At the r²SCAN level, C at the asymmetric 61.9° grain boundary (1 -5 5)/(-7 -1 1) (Σ17) in bcc Mo (lowest-energy solute arrangement identified, 1.41 per nm²) (remark: not checked against measurements) shows a per-solute average segregation energy vs. the ground-state site in bulk Mo, negative if bound of -2.41 eV.